DFT results

[DFT-LDA] La4H11F in Cm (remark: doubtful: it includes the strain energy of another functional's geometry): heat of formation = -1.00 eV/atom
[vdW-DF-C09] Ba2BiTaO6 in C2/m, germanium atom occupying a tantalum lattice site (Ge_Ta), 1-in-4 replacement (remark: doubtful: the moment doesn't fit the electron count, so bands are partly filled on this k-mesh): net μ_spin per cell = 0.659 Bohr magnetons, largest local spin magnetic moment μ_spin = 0.034 Bohr magnetons
[LAK] ordered HgSe0.5Te0.5 in Pmn21, (100)-oriented surface, 6.7 Å thin film: E_vac − E_VBM = 5.23 eV
[GGA-PBEsol] ScPt2Ga7 in I4/mmm, neutral scandium on the gallium site (Sc_Ga) (10-fold site), periodic cell with 30 atoms: average DOS within approximately ±0.4 eV of the Fermi level = 0.288 states/eV per atom
[HSE] BaNi2Cu3 in Cmcm: average DOS within approximately ±0.4 eV of the Fermi level = 0.394 states/eV per atom
[GGA-PBEsol] Fr2ThI6 in P-3m1, (10-10)-oriented surface, 7.3 Å thin film: CBM depth below vacuum = 2.37 eV
[BEEF-vdW] MgAu3Zn4 in C2/m, (010)-oriented surface, 7.3 Å thin film: work function Φ = 4.20 eV
[GGA-PBEsol] CsRb3Au4O4 in Imm2: heat of formation = -0.83 eV/atom